{"formula": "orthorhombic As₃In₄N", "sg": "Pmm2", "case": "(010) in-plane biaxial strain of -1%", "xc": "DFT-LDA", "density of states within about 0.2 eV of the Fermi level [states/eV per atom]": 0.054, "energy relative to the unstrained cell [meV/atom]": 2.034, "mean in-plane stress, positive in tension [GPa]": -1.279}
{"formula": "trigonal ordered AlTe₀.₃₇₅Se₀.₃₇₅S₀.₂₅", "sg": "P3m1", "xc": "DFT-LDA", "electron effective mass [m_e]": 0.52}
{"formula": "1T-HfSe2", "sg": "P-3m1", "case": "+1.5% biaxial strain in the (0001) plane", "xc": "PET-OMat-S+D3(BJ) (machine-learned potential)", "lowest optical phonon at the zone centre (negative if imaginary) [cm⁻¹]": 87.12}
{"formula": "ferrous iodide", "case": "2D sheet", "xc": "WC", "work function [eV]": 4.80}